DFT results

Mg₂ZnO₃ [I4/mmm, no. 139], +1% biaxial strain in the (100) plane, other dimensions held by LDA (remark: doubtful) → directional harmonic mean hole mass ⟨1/m_h*⟩⁻¹ 0.811 m_0
SrGeF [R3̄m, no. 166], +2.25% shear strain between [1-100] and [11-20] by MGGAC → directional harmonic mean hole mass ⟨1/m_h*⟩⁻¹ 0.996 m_0
beta-magnesium pyrovanadate, +3% biaxial strain in the (001) plane by r2SCAN+D3(BJ) (remark: doubtful) → directional harmonic mean hole mass ⟨1/m_h*⟩⁻¹ 2.495 m_0
C₄H₁₀N₂O₄ [P2₁/c, no. 14] by LDA (remark: doubtful) → directional harmonic mean hole mass ⟨1/m_h*⟩⁻¹ 3.058 m_0